Calculated properties

## tetragonal LaCo2Ge2 [No. 139]
r2SCAN meta-GGA results
main component V_zz of the EFG tensor at La: -5.18 ×10²¹ V/m²
η of the EFG at La: 0.15
modulus of the lanthanum nuclear quadrupole coupling e²Qq/h: 25.8 MHz
highest NQR transition frequency for La: 5.52 MHz
main component V_zz of the EFG tensor at Co: -3.20 ×10²¹ V/m²
η of the EFG at Co: 0.67

## orthorhombic CaMnSiO4 [No. 63]
r2SCAN+U results
main component V_zz of the EFG tensor at Ca: 1.62 ×10²¹ V/m²
η of the EFG at Ca: 0.25
modulus of the calcium nuclear quadrupole coupling e²Qq/h: 1.60 MHz
highest NQR transition frequency for Ca: 0.340 MHz
main component V_zz of the EFG tensor at Mn: -7.78 ×10²¹ V/m²
η of the EFG at Mn: 0.74